Compound & Symmetry & System & Method & Result \\
\hline
AgInCr$_{4}$Se$_{8}$ & F$\bar{4}$3m & (1 1 0) slab, terminated by half a plane of Se, with Cr beneath, from the bulk band edges & DFT-r2SCAN & E$_{vac}$ − E$_{VBM}$ 5.28 eV \\
ordered In$_{0.5}$Ga$_{0.5}$N & I$\bar{4}$2d & (0 0 1) slab, terminated by half a plane of N, with InGa beneath, from the bulk band edges & DFT-HSE06 & E$_{vac}$ − E$_{VBM}$ 6.52 eV \\
TaW & Cm & (1 0 0) slab, TaW-terminated, with 2 W beneath and, on the other side, terminated by 2 Ta, with 2 W beneath & DFT-r2SCAN & surface energy γ̄ (mean of top and bottom surfaces) 3.45 J m⁻²; mean tensile surface stress τ (in-plane average) 2.2 N/m \\
ordered ZnSe$_{0.75}$S$_{0.25}$ & P$\bar{4}$3m & selenium-on-sulfur antisite defect, in the growth environment that most promotes this defect & r2SCAN with HSE06 band edges & defect formation energy of the 0 charge state for E$_{F}$ at the valence band edge -0.09 eV \\